Simulation summary

ErBi₂O₄I in P4/mmm by r2SCAN+rVV10 => density 8.94 g/cm^3, energy above the lowest-energy combination of other phases -55 meV/atom
Cd2ReO4 in Imm2 by r2SCAN => theoretical Eg 0.2 eV
TlInCl₂ in Fm3̄m by r2SCAN+rVV10 => net magnetic moment μ 0.0 μB/atom
MnMo₂O₄ in P2/m by r2SCAN+U => density 5.97 g/cm^3, energy above the lowest-energy combination of other phases 150 meV/atom
KRu₂Ge₂ in I4/mmm by r2SCAN => formation energy per atom -0.1 eV atom⁻¹
ZrGa₂ in Cmmm by PBE => formation energy per atom -0.6 eV atom⁻¹
La₂Mn₂O₃S₂ in I4/mmm, double counting: following, kelvin: 600 by PBEsol+DMFT at 600 K => magnetic-ion share of the DMFT DOS at the gap edge where that share is smaller (0 if gapless or if a wide band sets the gap) 34 %
La₂ThMnO in P4/mmm by r2SCAN => max. atomic moment 4.46 μB, volume magnetization μ0M 0.00 T, magnitude of the spin polarisation of the Fermi-level density of states 0.0 %, min(E_non-FM) − EFM -13 meV per magnetic atom